Simulation summary

| formula | space group | system | theory | remark | result | observed |
|---|---|---|---|---|---|---|
| orthorhombic Nd2Ni2Al | Immm, No. 71 | - | HSE06 | - | calculated band gap 0.00 eV | - |
| monoclinic MgAl2GeN4 | Pm, No. 6 | neutral Mg_Ge defect, supercell of 32 atoms | r2SCAN | - | cell spin magnetic moment 2 Bohr magnetons | - |
| tetragonal Sr2SnO4 | P42/ncm, No. 138 | Na_Sr defect, 1 in every 8 substituted | r2SCAN | - | cell spin magnetic moment 1 Bohr magnetons; largest single-site spin moment (m_max) 0.214 Bohr magnetons | - |
| monoclinic Y2HfZrN4 | P2/m, No. 10 | neutral Hf_Zr defect, pure-element reservoirs, 64-atom supercell | r2SCAN | - | E_f -0.02 eV | - |
| tetragonal CaTi2Ir3 | P4/mmm, No. 123 | neutral Ir_i defect, supercell of 54 atoms | rMS-RPBEl | doubtful | density of electronic states g(E) within roughly 0.4 eV on either side of the Fermi level 0.530 states/eV per atom | - |
| monoclinic Bi2Sb2Se3Te3 | C2/m, No. 12 | - | B1WC | - | calculated largest energy gap near the Fermi level 0.736 eV; calculated HOMO-LUMO gap 0.736 eV | - |
| tetragonal BaPd2GeAs | I4/mmm, No. 139 | - | HSE06 | - | density of electronic states g(E) within roughly 0.4 eV on either side of the Fermi level 0.326 states/eV per atom | - |
| orthorhombic InS | Pnnm, No. 58 | Fe_S defect, 1 in every 16 substituted | PET-OMat-S (machine-learned potential) | - | energy of substitution 3.52 eV | - |
| chalcopyrite ZnGeP2 | - | - | DD-RSH-CAM | - | calculated largest energy gap near the Fermi level 1.841 eV; calculated HOMO-LUMO gap 1.841 eV | band gap 2.2 eV (chalcopyrite, 298 K) |
| orthorhombic In3AlP2Sb2 | Amm2, No. 38 | - | PET-OMat-S+D3(BJ) (machine-learned potential) | - | incompressibility 54 GPa | - |
| HfPd2Cu | - | slab cut parallel to the (100) plane, approximately 8 Å in thickness, {110}-oriented with respect to the parent tetragonal axes | HSE06 | - | density of electronic states g(E) within roughly 0.2 eV on either side of the Fermi level 0.596 states/eV per atom | - |
| monoclinic Ag2CuAl | C2/m, No. 12 | - | HSE06 | - | density of electronic states g(E) within roughly 0.4 eV on either side of the Fermi level 0.256 states/eV per atom | - |